Simulation summary

| formula | space group | theory | result |
|---|---|---|---|
| Rb3Dy2HoO6 | C2/m | DFT (r2SCAN) | electrons per atom (filled shells, O 2p) 5.1; band centre from the valence band top (filled shells, O 2p) -1.06 eV |
| Ti$_{4}$CuN$_{2}$ | Cmcm, #63 | DFT (r2SCAN) | calculated band gap 0.00 eV |
| Pd$_{7}$GaP$_{2}$Te$_{2}$ | I4/mmm, #139 | DFT (r2SCAN) | interband ε2 (0.5 eV) 25; interband ε2 (0.75 eV) 29; interband ε2 (1 eV) 38; interband ε2 (1.25 eV) 44; interband ε2 (1.5 eV) 45; interband ε2 (2 eV) 26 |
| Li2V2O3(PO4)2 | P21212 | DFT (r2SCAN) | quadrupole coupling size (V) 4.00 MHz; highest NQR line (V) 0.801 MHz; field gradient Vzz (P) -4.16 ×10²¹ V/m²; field gradient's asymmetry (P) 0.02 |
| Ba$_{8}$Pd$_{3}$Pt$_{2}$ | C2/m, #12 | DFT (r2SCAN) | mean Bader basin volume (Ba) 41.0 Å³; mean Bader basin volume (Pd) 42.5 Å³; mean Bader basin volume (Pt) 44.7 Å³ |
| W$_{2}$Ru$_{3}$Ga | P4/mmm, #123 | DFT (r2SCAN) | field gradient Vzz (W) 10.3 ×10²¹ V/m²; field gradient's asymmetry (W) 0.00; field gradient Vzz (Ga) -1.70 ×10²¹ V/m²; field gradient's asymmetry (Ga) 0.00; quadrupole coupling size (Ga) 7.02 MHz; highest NQR line (Ga) 3.51 MHz |
| Ta$_{5}$Nb$_{5}$Rh$_{2}$ | C2/m, #12 | DFT (r2SCAN) | permittivity at 633 nm (ε1) -11; permittivity at 633 nm (ε2) 27 |
| Zr$_{3}$CoIr$_{2}$Ga$_{2}$Al | Amm2, #38 | DFT (r2SCAN) | resistivity times mean free path along worst axis 44.5 ×10⁻¹⁶ Ω m²; spin polarisation of current -7 % |
| Ca$_{2}$Zn$_{15}$Al$_{2}$ | R$\bar{3}$m, #166 | DFT (r2SCAN) | interband ε2 (3 eV) 15; interband ε2 (5 eV) 3.5 |
| TiSnF$_{6}$ | C2/c, #15 | DFT (r2SCAN) | energy above hull 7 meV/atom; cohesive energy 4.85 eV/atom; density 3.96 g/cm³; formation energy with spin-orbit coupling -3.198 eV/atom |
| RbGdW$_{2}$O$_{8}$ | C2/c, #15 | DFT (r2SCAN) | electrons per atom (filled shells, W 5d) 3.1; band centre from the valence band top (filled shells, W 5d) -3.71 eV; electrons per atom (filled shells, O 2p) 4.8; band centre from the valence band top (filled shells, O 2p) -1.98 eV |
| Mg$_{8}$IrAu$_{2}$ | C2/m, #12 | DFT (r2SCAN) | permittivity at 633 nm (ε1) -8.9; permittivity at 633 nm (ε2) 13 |
| NaUO2(AsO4) | P-1 | DFT (r2SCAN) | electron density of states mass 36 m_e; effective density of conduction states at 300 K 5.4e+21 per cm³; distance to the next conduction band 0.15 eV; hole mass 6.9 m_e; hole density of states mass 7.0 m_e; effective density of valence states at 300 K 4.6e+20 per cm³ |
| NbCo$_{2}$Al$_{3}$ | P4/mmm, #123 | DFT (r2SCAN) | bulk modulus 166 GPa |
| C$_{30}$H$_{22}$N$_{6}$ | P$\bar{1}$, #2 | r2SCAN+rVV10 | mean Bader basin volume (C) 10.6 Å³; mean Bader basin volume (H) 5.8 Å³; mean Bader basin volume (N) 18.9 Å³ |
| LaRhH2 | P4/mmm | DFT (r2SCAN) | interband ε2 (0.5 eV) 22; interband ε2 (0.75 eV) 9.5; interband ε2 (1 eV) 5.5; interband ε2 (1.25 eV) 6.9; interband ε2 (1.5 eV) 8.6; interband ε2 (2 eV) 10 |
| Rb$_{2}$TcBrCl$_{5}$ | I4mm, #107 | r2SCAN+rVV10 | field gradient Vzz (Rb) -0.53 ×10²¹ V/m²; field gradient's asymmetry (Rb) 0.14; quadrupole coupling size (Rb) 1.70 MHz; highest NQR line (Rb) 0.853 MHz; field gradient Vzz (Tc) 1.20 ×10²¹ V/m²; field gradient's asymmetry (Tc) 0.00 |
| Sc$_{5}$Se$_{4}$ | I4/m, #87 | DFT (r2SCAN) | resistivity times mean free path along worst axis 49.5 ×10⁻¹⁶ Ω m² |
| Hg$_{2}$Zn$_{2}$O$_{2}$(SO$_{4}$)$_{2}$·H$_{2}$O | Pbcm, #57 | r2SCAN shifted to the HSE06 gap | refractive index at 589 nm (along a) 1.84; refractive index at 589 nm (along b) 1.84; refractive index at 589 nm (along c) 1.74 |
| C8H10BaN4O8 | P-1 | r2SCAN+rVV10 | electron mass (at 12° from [1−11]) 1.2 m_e; electron mass (at 11° from [11−1]) 3.6 m_e; electron mass (at 14° from [1−1−1]) 5.8 m_e |
| K$_{4}$VBr$_{6}$ | R$\bar{3}$c, #167 | r2SCAN+U+rVV10 | mean electron mass 9.10 electron masses |
| Mn | I4/mmm | DFT (r2SCAN) | interband ε2 (3 eV) 6.6; interband ε2 (5 eV) 10 |
| Cr3Fe | P2/m | DFT (r2SCAN) | states at the Fermi level 0.11 per eV per atom |
| Na2AgUCl8 | P2/m | r2SCAN+U | band centre from the valence band top (filled shells, Cl 3p) -2.88 eV |
| LiBaFeF$_{6}$ | P312, #149 | r2SCAN+U shifted to the HSE06 gap | onset of direct absorption at 1 per μm 6.37 eV; calculated onset above band gap 1.05 eV; onset of direct absorption at 10 per μm 6.62 eV; direct absorption at 589 nm 0.00 per μm; efficiency of an ideal solar cell 0.5 μm thick by direct absorption 0.0 % |
| Na2Ba4W2O11 | Amm2 | DFT (r2SCAN) | calculated least direct gap 3.86 eV; calculated band gap with spin-orbit coupling 3.77 eV |
| CsAgSeBr$_{6}$ | P312, #149 | r2SCAN+rVV10 shifted to the HSE06 gap | calculated onset above band gap 0.02 eV; onset of direct absorption at 10 per μm 2.68 eV; direct absorption at 589 nm 0.00 per μm; efficiency of an ideal solar cell 0.5 μm thick by direct absorption 8.2 % |
| Ga2TeSeS | Cc | r2SCAN+rVV10 | hole mass (at 9° from c) 0.31 m_e; hole mass (at 9° from the normal to the bc plane) 1.6 m_e; hole mass (along b) 2.5 m_e |
| GaKCs2P2 | Ibam, orthorhombic | r2SCAN with spin–orbit coupling | r2SCAN gap with the coupling 1.50 eV |
| HgMn$_{3}$I$_{8}$ | R$\bar{3}$m, #166 | r2SCAN+U+rVV10 | nearest neighbours (Mn–I) 2.92 Å; nearest neighbours (Hg–I) 3.00 Å |
| Zr$_{3}$Se$_{4}$ | Cmmm, #65 | DFT (r2SCAN) | colour CIELAB (L*) 66; colour CIELAB (a*) 18; colour CIELAB (b*) 21; colour CIELAB (C*) 28 |
| Ir$_{2}$GaAl$_{3}$ | Pmc2$_{1}$, #26 | DFT (r2SCAN) | shear modulus 85.2 GPa; Young's modulus 219 GPa; Poisson ratio 0.29; density 10 g/cm³; hydrostatic bulk modulus 167 GPa; universal anisotropy index 0.65 |